DFT results

When an Al atom (in C4H10AlO; bonded to O and C, and to 2 N and Ga of the surface) of reacted AlMe2(OiPr) (split into C4H10AlO (on Ga and N) and CH3 (on Ga)) on pristine GaN(10-10) (adsorbate coverage of 1.01 per nm²) is calculated with r2SCAN on r2SCAN+rVV10 geometries (remark: other products may be lower), the ground-state Bader charge of Al is 2.37 e, the final-state partial charge on Al from Bader analysis, including the charge of the core hole is 2.51 e and the core-hole-induced increase in the adsorbate's Bader electron count (overestimates CT) is 0.45.
When C on O's site next to Zr on Al's site in alpha-Al2O3 (R-3c) (charge -1, atom: Al with 1 C at 1.86 Å and 5 O at 1.88 to 2.06 Å, 1.9 Å from the defect) is calculated with r2SCAN meta-GGA, the ground-state Bader charge of Al is 2.46 e and the Δq_Bader(Al) relative to the pristine bulk is -0.05 e.
We ran r2SCAN meta-GGA on a Be-on-Al substitution adjacent to a S-on-N substitution in wurtzite AlN (P63mc, No. 186) (in the q = 0 charge state) and found that its avg. Bader charge (2 Al sites, 3.7 Å from defect center) is 2.40 e and its Bader atomic charge at a single N site (distance to defect centre: 5.4 Å) is -2.40 e.
We ran r2SCAN meta-GGA on the Al vacancy adjacent to the As vacancy in zinc-blende AlAs (F-43m, No. 216) (charge 0, atom: Al with 3 As at 2.39 to 2.41 Å, 3.0 Å from the defect) and found that its ground-state Bader charge of Al is 1.89 e and its Δq_Bader(Al) relative to the pristine bulk is -0.10 e.
When an Al atom (in C2H6Al; bonded to 2 C, and to 2 P of the surface) of the adsorbed product of the step AlMe3 → AlMe2* + Me* on pristine InP(110) (adsorbate coverage of 0.68 per nm²) is calculated with r2SCAN on r2SCAN+rVV10 geometries (remark: the product may have lower forms), the ground-state Bader charge of Al is 2.20 e, the final-state partial charge on Al from Bader analysis, including the charge of the core hole is 1.84 e and the core-hole-induced increase in the adsorbate's Bader electron count (overestimates CT) is 0.87.
We ran r2SCAN meta-GGA on an added Al atom in Mo3Si (Pm-3n) (having taken the site of one Si, which it pushed off) and found that its QTAIM atomic charge q(Al) is 1.48 e, its Al magnetic moment is 0 μB, its relaxation volume ΔV_rel is 22.8 Å^3, its shortest aluminum-silicon distance is 2.42 Å and its shortest aluminum-molybdenum distance is 2.65 Å.
When an Al atom (in C2H6Al; bonded to 2 C, and to 3 Co of the surface) of the adsorbed product of the step AlMe3 → AlMe2* + Me* on bare Co(0001) (coverage 1.19 per nm²) is calculated with r2SCAN on r2SCAN+rVV10 geometries (remark: the product may have lower forms), the ground-state Bader charge of Al is 1.99 e, the final-state partial charge on Al from Bader analysis, including the charge of the core hole is 1.23 e and the core-hole-induced increase in the adsorbate's Bader electron count (overestimates CT) is 1.47.
When an Al-on-Si substitution in nickel silicide (Ni2Si) (Pnma, No. 62) is calculated with r2SCAN meta-GGA, the QTAIM atomic charge q(Al) is 2.05 e, the Al magnetic moment is 0 μB, the relaxation volume ΔV_rel is 1.6 Å^3, the shortest aluminum-nickel distance is 2.35 Å and the shortest aluminum-silicon distance is 3.03 Å.